Calculated properties

According to r²SCAN, Al$_\text{Ge}$ in a sheet of germanous oxide (with 12.5% aluminum) (remark: doubtful) has a valence band maximum below the vacuum level of 4.52 eV. According to r²SCAN, the Ni$_6$Sc$_2$B (111) surface in Fm$\bar{3}$m, cubic (4.3 Å slab) has a WF of 4.27 eV. According to HSE12s, the Zn$_4$BeS$_3$Te$_2$ (11$\bar{2}$0) surface in R3m, rhombohedral (3.9 Å slab) has an electron affinity (EA) of 2.67 eV. At the GGA-PBEsol level, a (100) surface slab of PtSr$_2$Ba$_3$ (~9 Å thick, indexed on the ordered crystal's axes, outermost Ba replaced by Rb) shows a N(E) within ~0.2 eV of E$_F$ of 0.938 states/eV per atom. According to GW (G0W0@r2SCAN), Bi$_\text{As}$ in Mn$_2$CaAs$_2$ in P$\bar{3}$m1, trigonal (1/12 substitution) has a calculated widest band gap in the vicinity of the Fermi level of 0.747 eV and a calculated energy gap between occupied and unoccupied states of 0.747 eV. At the r2SCAN+rVV10 level, neutral Nb$_\text{Co}$ in NiCo$_4$Nb in F$\bar{4}$3m, cubic (calculated in a cell of 24 atoms) shows a N(E) within ~0.4 eV of E$_F$ of 0.966 states/eV per atom, a spin polarization P close to the Fermi level of -49.21 %, a total spin moment m$_s$ of the cell of 21.51 Bohr magnetons and a largest local magnetic moment (spin contribution) of 1.813 Bohr magnetons. At the HSE level, neutral V$_\text{Se}$ in Y$_2$TeSe in P4mm, tetragonal (supercell size: 32 atoms, reference: pure elements) (remark: doubtful: it includes the strain energy of another functional's geometry) shows an E$_f$ of 4.11 eV. According to mTASK, neutral Pb$_\text{Se}$ (site 4 of 4) in Pb$_2$MgSe$_3$ in P$\bar{3}$m1, trigonal (calculated in a cell of 48 atoms) has a calculated energy gap between occupied and unoccupied states of 0.000 eV. According to PET-OMAD-S (machine-learned potential), ZnRu$_2$Nb in Immm, orthorhombic has a V/N of 14.2 Å3/atom. According to GGA-PBEsol, AgAu3Sn in C2/c has a minimum distance between any two atoms of 2.885 angstrom. According to GGA-PBEsol, neutral V$_\text{C}$ (2-fold site) in lead(II) squarate in I4$_1$/amd, tetragonal (calculated in a cell of 36 atoms) has a total spin moment m$_s$ of the cell of 2 Bohr magnetons and a largest local magnetic moment (spin contribution) of 0.599 Bohr magnetons. At the AM05 level, the Hf$_3$Se (100) surface in I$\bar{4}$, tetragonal (10.8 Å slab) shows a N(E) within ~0.2 eV of E$_F$ of 0.888 states/eV per atom. At the HSE level, a neutral Zr vacancy (site 3 of 4) in Zr8Ga4CN3 in P-3m1 (48-atom cell, from the pure elements) (remark: doubtful: it includes the strain energy of another functional's geometry) shows an E$_f$ of 3.75 eV. At the EV93 level, the CuAu$_4$ (101) surface in I4/mmm, tetragonal (11.3 Å slab) shows a N(E) within ~0.2 eV of E$_F$ of 0.296 states/eV per atom. At the HSE level, Ni$_\text{Ru}$ (8-fold site) in Ru$_4$NbY$_3$ in P4/mmm, tetragonal (1/16 substitution) shows a N(E) within ~0.4 eV of E$_F$ of 0.321 states/eV per atom. At the rev-vdW-DF2 level, Te$_4$O$_4$SeS$_3$ in Cm, monoclinic (remark: doubtful: it relaxed to a cell whose proportions differ from the given one's by over 8%) shows a formation energy per atom of -0.56 eV/atom.